Computed values

Task: estimate the DFT (r2SCAN) result for Mg₂RhSi (F4̄3m, No. 216).
Answer: magnetic moment per atom 0.0 μB per atom

Task: estimate the r2SCAN+rVV10 result for TlBiSe₂ (R3m, No. 160).
Answer: magnetic moment per atom 0.0 μB per atom

Q: What does r2SCAN+rVV10 give for Ba₂ZnCl₆ (Fm3̄m, No. 225)?
A: The magnetic moment per atom is 0.0 μB per atom.

Task: estimate the hybrid DFT (HSE06) result for CuScSeS (C2/m, No. 12).
Answer: magnetic moment per atom 0.0 μB per atom